Calculated properties

Ga3P2As (Imm2) | PET-OMat-S (machine-learned potential) | E_f -0.4 eV/atom
AuHO2 (No. 31), 2D form, layer count 3 | HSE06@PBE (remark: doubtful) | ionization potential 7.7 eV
Cd3SeTe2 (100) surface (No. 44), 6.8-Å-thick slab | DFT (PBEsol) | γ_surf 0.3 J m-2
CrSi2-type tantalum digermanide (0001) surface, 6.7-Å-thick slab | DFT (PBEsol) | DOS near E_F (about ±0.2 eV) 0.942 states/eV per atom